1. Mg-Pd-Al compound MgPd9Al2 (P4/mmm): r2SCAN (remark: metallic, and in good metals electrons carry most of the heat) ratio of bulk modulus to shear modulus 3.62, compressional wave velocity 4.83 km/s, transverse acoustic velocity 2.17 km/s, average sound velocity 2.45 km/s, Debye temperature (ΘD) 297 K, minimum lattice thermal conductivity κ_min 0.85 W m⁻¹ K⁻¹
2. Bi6O8S (R-3): r2SCAN Bi 6s orbital occupancy per atom 1.7, centre of gravity of the occupied Bi 6s states with respect to the top of the valence band -8.61 eV, Bi 6p orbital occupancy per atom 1.5, centre of gravity of the occupied Bi 6p states with respect to the top of the valence band -3.47 eV, O 2p orbital occupancy per atom 5.0, centre of gravity of the occupied O 2p states with respect to the top of the valence band -2.66 eV
3. ytterbium iridium silicide YbIr6Si4 (P-6m2): r2SCAN Yb 5d orbital occupancy per atom 2.2, band center ε_5d − EF of occupied Yb states -4.26 eV, Yb 4f orbital occupancy per atom 13.5, band center ε_4f − EF of occupied Yb states -0.88 eV, Ir 5d orbital occupancy per atom 8.1, band center ε_5d − EF of occupied Ir states -3.52 eV
4. Mg2Pd3Au4 (C2/m): r2SCAN interband contribution to ε2 at 3 eV 9.0, interband contribution to ε2 at 5 eV 4.6
5. La-Co-Sn compound La3Co2Sn7 (Cmmm): r2SCAN density of states at the Fermi level with spin-orbit coupling 0.59 per eV per atom
6. Mg-Ir-In compound Mg2Ir2In (Immm): r2SCAN C44 21.3 GPa, C55 52.6 GPa, C66 50.2 GPa
7. sodium chromium titanium sulfide NaCrTiS4 (Cm): r²SCAN shifted to the HSE06 gap long-wavelength limit of the optical refractive index n∞ 2.96, ion-clamped dielectric constant 8.76, RI at 589 nm 2.95, birefringence in the long-wavelength limit 0.771, birefringence (λ = 589 nm) 1.517, photon energy at which the direct absorption coefficient reaches 1 μm⁻¹ 1.21 eV
8. akimotoite (magnesium metasilicate): r2SCAN principal EFG component Vzz at the Mg site 0.35 ×10²¹ V/m², Mg quadrupolar asymmetry parameter ηQ 0.00, unsigned quadrupole coupling constant (QCC) of Mg 1.70 MHz, highest pure quadrupole resonance frequency of magnesium 0.511 MHz, principal EFG component Vzz at the Si site 0.42 ×10²¹ V/m², Si quadrupolar asymmetry parameter ηQ 0.00
9. nickel rhodium sulfide Ni3RhS6 (R3): r2SCAN magnetic moment at the Rh site 0.06 μ_B
10. strontium iridium oxide SrIrO3 (R-3c): HSE06 calculated Eg^dir 0.60 eV
11. Rh-Pt-Zn compound Rh4Pt3Zn (C2/m): r2SCAN shortest Rh–Pt distance 2.68 Å, shortest Rh–Zn distance 2.69 Å
12. scandium gold selenide Sc7Au2Se2 (Imm2): r2SCAN calculated E_gap 0.00 eV